Formula & Case & Method & Remark & Result \\
\hline
polar o-phase (Pca21) HfO$_2$ (100) film with 6 layers of metal ions and vacuum on both sides & polar axis c, with 3 H2O taken up on each face per 25 Å² cell & r2SCAN+rVV10 & this method missed its lab check & γ$_{surf}$ (mean of both faces, relative to the crystal and free H2O at 0 K) -0.6 J/m²; [E(slab + n H$_2$O) − E(bare slab) − n E(H$_2$O)]/n -1.344 eV \\
a Si dangling bond (backed by three Si) near the interface of HfSiO4 on Si(001) & 0.6 Å into the Si from interface 1, the upper (001) face of Si against HfSiO4, total charge 0, reaction: Si-H → bare Si + H in a nearby bond & RPBE + transition-state theory with a kT/h prefactor & one path at one site in one model; the same calculation in HSE06 missed its lab check & log10 k$_f$ (k$_f$ in s⁻¹, ZPE-corrected) at 125 °C -15.0; log10 k$_f$ (k$_f$ in s⁻¹, ZPE-corrected) at 400 °C -3.4; log10 k_−1 (k_−1 in s⁻¹, reverse step, ZPE-corrected) at 125 °C 3.4; log10 k_−1 (k_−1 in s⁻¹, reverse step, ZPE-corrected) at 400 °C 7.5 \\
clean Si(100)-p(2×2) (buckled dimers) + 0.8 HBr/nm² & recoil ejection of Br from the surface, kick along the outward normal to the Br atom, which has 1 Br-Si bond to the surface and is outermost, 1.18 nm² cell at 0 K & HSE06 on r2SCAN geometries & the same calculation in r2SCAN missed its lab check on differences between elements' cohesive energies & unrelaxed binding energy of Br (cost of removal as a neutral atom, all atoms fixed) 3.60 eV \\
gas-phase reaction TeHCl → Te + HCl & - & ωB97M(2)//PBE0-D3(BJ) & not checked against measurements; spin-orbit coupling is treated only roughly & ΔH_298K for the reaction 90.0 kJ/mol \\
amorphous Ta2O5 with 4.7 OH per nm² & reaction O-[C5H13O2Si]* + Hf(NMe2)4 → O-Hf(NMe2)3* + [C5H13O2Si]NMe2 (Hf(NMe2)4 = tetrakis(dimethylamido)hafnium) at a full inhibitor layer of trimethoxy(propyl)silane (bound by Si(nPr)(OMe)3 + H* → SiC5H13O2* + CH4O; 1.6 per nm²), less one molecule per cell,, 1.27 nm² cell & rev-vdW-DF2//r2SCAN+rVV10 & not checked against measurements; one patch of a glass that a learned potential made; other bonds change too; the slab has a lower form & ΔE$_r$ for forming the adsorbed products from the non-interacting reactants 0.29 eV; ΔE, separated reactants → separated products -1.34 eV \\
Hf$_{0.5}$Zr$_{0.5}$O$_2$ in the tetragonal P42/nmc structure with Y replacing 6.25% of the cations, charge-balanced by vacancies on 1.56% of the O sites & clamped to the polar phase's (111) plane at +1% biaxial strain, in its own lowest orientation, one quasi-random Hf15Zr15Y2O63 cell & r2SCAN+rVV10 & the tetragonal cell is distorted, and is tetragonal only on average & average Born effective charge of Y 3.96 e; average Born effective charge of Hf 5.24 e; average Born effective charge of Zr 5.34 e; average Born effective charge of O -2.64 e \\
monoclinic ZrO$_2$ & N$_{O}$–V$_{O}$ pair, charge 0, spin 1/2, on the O site with 4 Zr at a mean 2.21 Å and the O site with 3 Zr at a mean 2.09 Å, about C1 symmetry, nucleus: Zr with 5 O at 2.09 to 2.18 Å and 1 N at 2.12 Å, 4.14 Å from the atom with the most spin & r2SCAN on HSE06 geometries & not checked against measurements & ⁹¹Zr quadrupole coupling constant C$_Q$ -62.9 MHz \\
hydroxylated (0001) surface of α-Al$_2$O$_3$ at a bridging OH coverage of 15.3 nm⁻² & band of the bend of OH bonded to two Al and Hf (the 2nd highest in wavenumber of 3 such; one mode per cell) at the reacting site after the step O-H* + Hf(MeCp)2Me(OMe) → O-Hf(MeCp)2(OMe)* + CH4, 1.4 nm² cell & rev-vdW-DF2 & not checked against measurements; the product may have lower forms & I$_{IR}$ per cell (E ⊥ surface) 26 km/mol \\
amorphous In-Zn oxide (In:Zn = 5:1) & O atom (bonded to 4 In; 3.32 Å from the defect) at an O vacancy (charge +2; the missing O was bonded to 1 In and 2 Zn; nearest metals In at 2.4 Å, Zn at 2.4 Å, Zn at 2.7 Å, In at 3.6 Å and In at 3.7 Å) & HSE06 on r2SCAN geometries & such values missed their lab check; a learned potential made the glass; the sign means little, as η is near 1 & electric quadrupole coupling constant C_Q of the O-17 nucleus -2.38 MHz \\
In-Ga-Zn oxide (amorphous, 2:1:1 metal atomic ratio) & In atom (bonded to 5 O; 3.29 Å from the defect) at interstitial H (charge -1; as a hydroxyl; nearest metals In at 2.6 Å, Zn at 2.6 Å, In at 2.6 Å, In at 2.6 Å and Zn at 2.7 Å) & r2SCAN & such values missed their lab check, which had only other elements; a learned potential made the glass; it may ionize in a larger cell; metals trap two of the electrons, and in HSE06 such forms are almost never as stable as charge +1; the sign means little, as η is near 1 & ¹¹⁵In quadrupole coupling C_Q (eQV_zz/h) -196 MHz; quadrupolar asymmetry 0.93 \\
W(110) (bare) vs. AlN(0001) (top Al atoms: 75% NH$_2$, 25% NH$_3$) & initial uptake of tetrakis(dimethylamido)hafnium after the inhibitor acetylacetone (enol) (100 Pa; a layer with a one-molecule gap in each cell wherever it stays), precursor at 10 Pa & transition-state theory on r2SCAN+rVV10 (no better than guessing on published processes) & this method missed its lab check on sticking probabilities; first steps on ideal surfaces, not a film's selectivity; this approach missed its lab check on selectivity; uptake on W(110) is rough & lg of the substrate-to-substrate uptake rate ratio, W(110) divided by AlN, T = 150 °C 4.8; lg of the substrate-to-substrate uptake rate ratio, W(110) divided by AlN, T = 250 °C 3.4; lg of the substrate-to-substrate uptake rate ratio, W(110) divided by AlN, T = 350 °C 2.5 \\
SnO$_2$:Ti (P42/mnm, 6.25% of the Sn sublattice, [Ti] = 1.7×10²¹ cm⁻³) & periodic array of neutral dopants, at the undoped r2SCAN lattice, no spin-orbit coupling & LAK on r2SCAN geometries & not checked against measurements & mean energy of the third-lowest Ti d level in the conduction band (above the valence band edge) 5.47 eV; bottom of the third-lowest Ti d level in the conduction band (above the valence band edge) 4.95 eV; top of the third-lowest Ti d level in the conduction band (above the valence band edge) 6.22 eV; filling of the third-lowest Ti d level in the conduction band 0.0 %; share on Ti of the third-lowest Ti d level in the conduction band 44 % \\